bare TiN(100), reaction Hf(MeCp)2Me2 → Hf(MeCp)2Me* + Me* (Hf(MeCp)2Me2 = dimethylbis(methylcyclopentadienyl)hafnium), 1.78 nm² cell by optB88-vdW//r2SCAN+rVV10 (remark: r2SCAN+rVV10 missed its lab check on barriers; from a constrained structure, not a true saddle; its electronic state is in doubt) => surface reaction barrier starting from the adsorbed state 1.20 eV, ΔETS (vs. separated reactants) -0.01 eV
amorphous HfO2 surface with an OH density of 6.7 nm⁻², reaction O-H* + LaCp3 → O-La(C5H5)2* + CpH (LaCp3 = tris(cyclopentadienyl)lanthanum), A = 1.19 nm² per cell by optB88-vdW//r2SCAN+rVV10 (remark: r2SCAN+rVV10 missed its lab check on barriers; one patch of a glass that a learned potential made) => surface reaction barrier starting from the adsorbed state 0.36 eV, ΔETS (vs. separated reactants) -1.31 eV